* (100) face of silicon, 2×1 reconstructed and covered with one hydrogen per dimer atom, after 3.4 hydrogen atoms per square nanometer are swapped for bromine, recoil ejection of SiBr from the surface, SiBr group with 3 Si–Si bonds to the solid and its Si at 2.07 Å below the outermost atom, launched as a whole with 19.03 eV along the outward normal, 1.18 nm² surface cell, T = 0 K, single trajectory: r2SCAN molecular dynamics magnetic moment summed over the atomic spheres of the SiBr at 9.03 fs 0.00 μ_B, magnetic moment summed over the atomic spheres of the SiBr at 18.41 fs 0.00 μ_B, magnetic moment summed over the atomic spheres of the SiBr at 28.05 fs 0.00 μ_B, magnetic moment summed over the atomic spheres of the SiBr at 38.02 fs 0.27 μ_B, magnetic moment summed over the atomic spheres of the SiBr at 50.13 fs 0.00 μ_B, magnetic moment summed over the atomic spheres of the SiBr at 60.99 fs 0.00 μ_B